Calculated properties

monoclinic Zr2O(AsO4)2 [C2/m, No. 12] by r2SCAN -> modulus of rigidity 40.8 GPa, modulus of elasticity 104 GPa, ν 0.27, crystal density 4.25 g cm⁻³, bulk modulus 59.5 GPa, universal anisotropy index (5G_V/GR + KV/KR − 6) 2.7
monoclinic Rb3K2NpO6 [C2/m, No. 12] by r2SCAN with spin–orbit coupling -> valence-band spin-splitting energy 0.00 meV, k-linear spin-splitting coefficient of the valence band 0.00 eV Å, spin-orbit-induced spin splitting in the conduction band 0.00 meV, spin-splitting strength α in the conduction band 0.00 eV Å
MgTi2CrIr2Al2 [P-4m2] by r2SCAN (remark: metallic, and in good metals electrons carry most of the heat) -> K/G 1.79, longitudinal sound velocity vL 5.93 km/s, vt 3.36 km/s, vm 3.73 km/s, θD 455 K, minimum lattice contribution to the thermal conductivity 1.2 W/(m·K)
Y3Cu2 [Cmmm] by r2SCAN -> average volume per atom 24.2 Å^3/atom